r²SCAN+rVV10 run on hydroxylated monoclinic-phase ZrO2(001) at 7.5 bridging OH per nm², reaction O-Zr(NMe2)3* + H2O → O-Zr(NMe2)2(OH)* + HNMe2 (co-reactant's ligand exchange; following O-H* + Zr(NMe2)4 → O-Zr(NMe2)3* + HNMe2; the grafted Zr is bonded to two O and one OH of the surface), in-plane supercell area of 1.07 nm² (remark: so low a frequency is only rough) finished: lower bound on the magnitude of the TS imaginary frequency = 196 cm-1